At the r2SCAN with semicore states level, an O atom (bonded to 2 In and 1 Ga at 1.78 to 2.11 Å) in amorphous InGaZnO4 generated with a cooling rate of 270 K/ps (melt-quench model no. 7, without defects) (remark: such values missed their lab check; a learned potential made the glass) shows a ¹⁷O C_Q of 5.04 MHz.
At the LAK on r2SCAN geometries level, an O atom (bonded to 2 In and 1 Ga; 3.51 Å from the defect) at an O vacancy (charge +2; the missing O was bonded to 4 In; nearest metals In at 2.1 Å, In at 2.3 Å, In at 2.7 Å, In at 2.9 Å and In at 3.2 Å) in amorphous multicomponent oxide with In, Ga and Zn cations in a mole ratio of 10:1:1 (remark: such values missed their lab check; a learned potential made the glass) shows a ¹⁷O C_Q of 2.87 MHz.